At the optB88-vdW level, Pt7Ir (Fm-3m, cubic) shows a density of states within about 0.4 eV of the Fermi level of 1.493 states/eV per atom.
At the GGA-PBEsol level, a boron-for-copper substitution (site 1 of 2) in Nb2Cu3O8 (P-1, triclinic) (1 in 6) (remark: not the ground state) shows a density of states within about 0.4 eV of the Fermi level of 0.255 states/eV per atom, a spin polarisation near the Fermi level of -41.64 %, a net spin moment of the cell of 3.996 μB and a largest spin moment on one atom of 0.579 μB.
According to HSE, a tantalum-for-titanium substitution in ZnTi (P4/mmm, tetragonal) (1 in 16) has a density of states within about 0.4 eV of the Fermi level of 0.677 states/eV per atom.
According to OFR2, a neutral interstitial oxygen atom in Hf6CN5 (P2/m, monoclinic) (24-atom cell) has a density of states within about 0.4 eV of the Fermi level of 0.198 states/eV per atom.
At the r2SCAN+D3(BJ)-ATM level, AlAg6Mg (P4/mmm, tetragonal) shows a density of states within about 0.4 eV of the Fermi level of 0.271 states/eV per atom.
According to DFT-LDA, a neutral silicon antisite on the tellurium site in Sc5Si2Te (Fmmm, orthorhombic) (32-atom cell) has a density of states within about 0.4 eV of the Fermi level of 1.250 states/eV per atom.
According to SOGGA11, a germanium-for-indium substitution in Al2GaInSb4 (P-42m, tetragonal) (1 in 6) has a density of states within about 0.4 eV of the Fermi level of 0.419 states/eV per atom.
According to r2SCAN+D3(BJ), a neutral vacancy on the sulfur sublattice (6-fold site) in ikunolite (Bi4S3) (R-3m, rhombohedral) (28-atom cell) has a density of states within about 0.4 eV of the Fermi level of 0.254 states/eV per atom.
At the DFT-LDA level, a copper-for-aluminum substitution (site 1 of 2) in D022 titanium trialuminide (I4/mmm, tetragonal) (1 in 27) shows a density of states within about 0.4 eV of the Fermi level of 0.548 states/eV per atom.
According to r²SCAN, Y2NiPd7P4 (P-1) (close pair) has a density of states within about 0.4 eV of the Fermi level of 0.393 states/eV per atom and an interaction energy of the pair (negative for attraction) of -0.049 eV.
According to HSE, W2Mo4AlGa (Pmmm) has a density of states within about 0.4 eV of the Fermi level of 0.360 states/eV per atom, a shear modulus (Hill average) of 141.1 GPa, a Young's modulus (Hill average) of 358.5 GPa, a highest zone-centre vibration of the computed cell of 361.6 cm⁻¹, an energy of mixing from WMo2Al and WMo2Ga in the P42/mmc structure of -0.631 meV/atom and a Poisson's ratio (Hill average) of 0.271.
At the GFN1-xTB (tight binding) level, an arsenic-for-tin substitution in SnMo6Se8 Chevrel phase (1 in 4) shows a density of states within about 0.4 eV of the Fermi level of 0.749 states/eV per atom.
At the r²SCAN level, an iridium-for-silicon substitution in hexagonal yttrium disilicide (1 in 24) shows a density of states within about 0.4 eV of the Fermi level of 0.436 states/eV per atom.
At the OFR2 level, a neutral In interstitial in SrPtIn4 (P21/m) (24-atom cell) shows a density of states within about 0.4 eV of the Fermi level of 0.311 states/eV per atom.
At the r²SCAN level, IrCoGe2 (P2_1, monoclinic) shows a density of states within about 0.4 eV of the Fermi level of 0.480 states/eV per atom and an energy of mixing from CoGe and IrGe in the P213 structure of 5.186 meV/atom.
At the GGA-PBEsol level, a neutral vacancy on the lanthanum sublattice (6-fold site) in SnGa2La5 (I4/mcm, tetragonal) (32-atom cell) shows a density of states within about 0.4 eV of the Fermi level of 1.087 states/eV per atom.